DFT results

r2SCAN molecular dynamics predicts that one impact of a neutral 25 eV Kr atom on clean Si(100)-p(2×2) asymmetric-dimer surface after addition of 10.2 Cl/nm² (θ = 0°, impact point 0.1 Å from the uppermost Si atom, impact parameter 1.85 Å to an Cl at +1.0 Å and 0.10 Å to an Si at 0 Å relative to the top, Ts = 0 K, depth positive below the highest host atom, negative above) (remark: one trajectory, not a mean) has a kinetic energy of the slab (at 77.1 fs) of 11.01 eV, a kinetic energy of the slab (at 119.1 fs) of 11.43 eV, a kinetic energy of the slab (at 245.1 fs) of 8.79 eV, a kinetic energy of the slab (at 371.1 fs) of 7.71 eV, a kinetic energy of the slab (at 497.1 fs) of 6.65 eV and a kinetic energy of the slab (at 623.1 fs) of 5.83 eV.